With r2SCAN, we obtain for a crystalline TaTiC2/a-Al2O3 gate stack (remark: a learned potential made the glass) a work function of the parted electrode of 3.566 eV and a unrelaxed work of separation of 1.284 J/m².
With r2SCAN, we obtain for a crystalline Mo3Ir/a-Al2O3 gate stack, with 7 interfacial O atoms per nm² (remark: a learned potential made the glass) a work function of the parted electrode of 5.402 eV and a unrelaxed work of separation of 1.808 J/m².
With r2SCAN, we obtain for a Hf3La/a-HfSiO4 gate stack (remark: a learned potential made the glass) a work function of the parted electrode of 2.637 eV and a unrelaxed work of separation of 2.598 J/m².
With r2SCAN, we obtain for a BaCo/a-ZrO2 gate stack (remark: a learned potential made the glass) a work function of the parted electrode of 2.320 eV and a unrelaxed work of separation of 2.504 J/m².
With r2SCAN, we obtain for a largely disordered CrHf/a-HfO2 gate stack (remark: a learned potential made the glass) a work function of the parted electrode of 3.575 eV and a unrelaxed work of separation of 4.003 J/m².
Calculations on a crystalline MoNi/a-Al2O3 gate stack, with 2 interfacial O atoms per nm² with r2SCAN (remark: a learned potential made the glass) yield a work function of the parted electrode of 4.660 eV and a unrelaxed work of separation of 2.366 J/m².
With r2SCAN, we obtain for a crystalline NbZrN2/a-HfSiO4 gate stack, with 4.5 interfacial O atoms per nm² (remark: a learned potential made the glass) a work function of the parted electrode of 5.042 eV.
With r2SCAN, we obtain for CuW on amorphous Al2O3 (remark: a learned potential made the glass) a work function of the parted electrode of 4.103 eV and a unrelaxed work of separation of 1.469 J/m².
With r2SCAN, we obtain for a crystalline Pt3W/a-Al2O3 gate stack (remark: a learned potential made the glass) a work function of the parted electrode of 5.235 eV and a unrelaxed work of separation of 1.981 J/m².
With r2SCAN, we obtain for a crystalline NbPt/a-HfO2 gate stack, with 7 interfacial O atoms per nm² (remark: a learned potential made the glass) a work function of the parted electrode of 5.467 eV and a unrelaxed work of separation of 3.692 J/m².
Calculations on a Sc3Pt/a-HfSiO4 gate stack with r2SCAN (remark: a learned potential made the glass) yield a work function of the parted electrode of 2.972 eV and a unrelaxed work of separation of 2.927 J/m².
Calculations on a crystalline Ti/a-HfSiO4 gate stack, with 2 interfacial O atoms per nm² with r2SCAN (remark: a learned potential made the glass) yield a work function of the parted electrode of 4.015 eV and a unrelaxed work of separation of 3.357 J/m².
Calculations on a crystalline Cr3Au/a-Al2O3 gate stack with r2SCAN (remark: a learned potential made the glass) yield a work function of the parted electrode of 4.175 eV and a unrelaxed work of separation of 2.185 J/m².
Calculations on Nb3Ni on amorphous HfSiO4 with r2SCAN (remark: a learned potential made the glass) yield a work function of the parted electrode of 3.812 eV and a unrelaxed work of separation of 1.914 J/m².
With r2SCAN, we obtain for an AgAl/a-Al2O3 gate stack (remark: a learned potential made the glass) a work function of the parted electrode of 4.212 eV and a unrelaxed work of separation of 1.310 J/m².
With r2SCAN, we obtain for a crystalline TaAlC2/a-Al2O3 gate stack (remark: a learned potential made the glass) a work function of the parted electrode of 4.288 eV and a unrelaxed work of separation of 1.897 J/m².
With r2SCAN, we obtain for a crystalline Be/a-ZrO2 gate stack, with 7 interfacial O atoms per nm² (remark: a learned potential made the glass) a work function of the parted electrode of 3.849 eV and a unrelaxed work of separation of 3.743 J/m².
Calculations on a crystalline Ti3ZrC4/a-Al2O3 gate stack with r2SCAN (remark: a learned potential made the glass) yield a work function of the parted electrode of 4.216 eV and a unrelaxed work of separation of 1.320 J/m².
With r2SCAN, we obtain for a crystalline Zr3AlC4/a-Al2O3 gate stack, with 2 interfacial O atoms per nm² (remark: a learned potential made the glass) a work function of the parted electrode of 4.245 eV and a unrelaxed work of separation of 2.967 J/m².
With r2SCAN, we obtain for crystalline Mo3TiN4 on amorphous Al2O3 with 4.5 O/nm² between them (remark: a learned potential made the glass) a work function of the parted electrode of 5.738 eV.
With r2SCAN, we obtain for a crystalline CuMo/a-HfO2 gate stack (remark: a learned potential made the glass) a work function of the parted electrode of 3.997 eV and a unrelaxed work of separation of 2.178 J/m².
With r2SCAN, we obtain for a crystalline MoZrC2/a-Al2O3 gate stack (remark: a learned potential made the glass) a work function of the parted electrode of 3.441 eV and a unrelaxed work of separation of 1.492 J/m².
Calculations on a crystalline MoC/a-HfO2 gate stack, with 2 interfacial O atoms per nm² with r2SCAN (remark: a learned potential made the glass) yield a work function of the parted electrode of 5.117 eV and a unrelaxed work of separation of 2.703 J/m².
Calculations on a Nb3La/a-HfO2 gate stack with r2SCAN (remark: a learned potential made the glass) yield a work function of the parted electrode of 2.803 eV and a unrelaxed work of separation of 2.912 J/m².
With r2SCAN, we obtain for a crystalline V3ZrN4/a-HfO2 gate stack, with 7 interfacial O atoms per nm² (remark: a learned potential made the glass) a work function of the parted electrode of 5.529 eV.
With r2SCAN, we obtain for crystalline HfMoC2 on amorphous HfO2 (remark: a learned potential made the glass) a work function of the parted electrode of 3.506 eV and a unrelaxed work of separation of 1.909 J/m².
Calculations on a crystalline Zr3MoC4/a-HfO2 gate stack, with 2 interfacial O atoms per nm² with r2SCAN (remark: a learned potential made the glass) yield a work function of the parted electrode of 4.496 eV and a unrelaxed work of separation of 3.170 J/m².
With r2SCAN, we obtain for a crystalline Mo3Ru/a-HfO2 gate stack, with 4.5 interfacial O atoms per nm² (remark: a learned potential made the glass) a work function of the parted electrode of 5.378 eV and a unrelaxed work of separation of 2.896 J/m².
Calculations on a Ti3Al/a-ZrO2 gate stack with r2SCAN (remark: a learned potential made the glass) yield a work function of the parted electrode of 3.579 eV and a unrelaxed work of separation of 4.189 J/m².
With r2SCAN, we obtain for MoRu on amorphous ZrO2 (remark: a learned potential made the glass) a work function of the parted electrode of 4.252 eV and a unrelaxed work of separation of 2.786 J/m².
Calculations on a crystalline NbYN2/a-Al2O3 gate stack, with 2 interfacial O atoms per nm² with r2SCAN (remark: a learned potential made the glass) yield a work function of the parted electrode of 3.909 eV and a unrelaxed work of separation of 3.352 J/m².
Calculations on a crystalline Zr3Lu/a-HfSiO4 gate stack, with 4.5 interfacial O atoms per nm² with r2SCAN (remark: a learned potential made the glass) yield a work function of the parted electrode of 3.270 eV and a unrelaxed work of separation of 2.489 J/m².